First-principles data

With r2SCAN+rVV10, we obtain for orthorhombic AuSiAsTe (No. 24) a calculated band gap of 0.00 eV.
With HSE06 hybrid DFT, we obtain for RbAuBr3 (C2/m) a calculated band gap of 0.80 eV.
With r2SCAN meta-GGA, we obtain for orthorhombic Ca3Zn5Ge (No. 44) a calculated band gap of 0.00 eV.
Calculations on monoclinic Hg7O6F2 (No. 5) with r2SCAN+rVV10 yield a calculated band gap of 1.50 eV.
Calculations on tetragonal Cs4Ge9 (No. 107) with HSE06 hybrid DFT yield a calculated band gap of 2.06 eV.
Calculations on rhombohedral ordered K0.5Na0.5YTe2 (No. 166) with r2SCAN+rVV10 yield a calculated band gap of 1.54 eV.
Calculations on monoclinic TlAuBr3 (No. 12) with r2SCAN+rVV10 yield a calculated band gap of 0.55 eV.
Calculations on tetragonal Li2O (lithium oxide) (No. 85) with HSE06 hybrid DFT yield a calculated band gap of 6.27 eV. Measurements on Li2O (Fm-3m) find a band gap of 8.0 eV (single crystal).
Calculations on monoclinic SrTeO2F4 (No. 11) with r2SCAN meta-GGA yield a calculated band gap of 3.71 eV.
Calculations on γ-silver sulfide iodide with HSE06 hybrid DFT yield a calculated band gap of 1.53 eV. When Ag3SI (β, Pm-3m) is measured, the optical gap is 1.11 eV (298 K, annealed, photoacoustic spectroscopy).
With HSE06 hybrid DFT, we obtain for triclinic La6NiI10 (No. 2) a calculated band gap of 0.34 eV.
With r2SCAN meta-GGA, we obtain for tetragonal Pd2PtCu (No. 123) a calculated band gap of 0.00 eV.
Calculations on GaGeTe (R-3m) with DD-RSH-CAM with spin-orbit coupling yield a calculated band gap of 0.95 eV.
Calculations on orthorhombic RhO(OH) (rhodium oxyhydroxide) (No. 31) with PBE+D3 yield a calculated band gap of 0.98 eV.
With r2SCAN+U, we obtain for orthorhombic Pb2Mn7O9 (No. 38) a calculated band gap of 1.31 eV.
With HSE06 hybrid DFT, we obtain for Li3PS4 (P-43m) a calculated band gap of 4.16 eV.
With HSE06 hybrid DFT, we obtain for monoclinic K2P4O11 (No. 5) a calculated band gap of 7.13 eV.
With r2SCAN meta-GGA, we obtain for cubic TaAuZn (No. 216) a calculated band gap of 0.38 eV.
With HSE06 hybrid DFT, we obtain for rhombohedral LiThON (No. 166) a calculated band gap of 4.36 eV.
Calculations on zincblende cobalt(II) oxide with HSE06 hybrid DFT yield a calculated band gap of 2.36 eV.
Calculations on monoclinic C3Se2Cl4 (No. 11) with r2SCAN+D4 yield a calculated band gap of 1.89 eV.
Calculations on LaAs2 (P21/c) with r2SCAN meta-GGA yield a calculated band gap of 0.32 eV.
With HSE06 hybrid DFT, we obtain for orthorhombic HgCl (mercurous chloride) (No. 63) a calculated band gap of 3.35 eV. In experiments on HgCl (I4/mmm), the band gap is 3.5 eV.
With r2SCAN meta-GGA, we obtain for KInMo2O8 (R-3) a calculated band gap of 4.34 eV.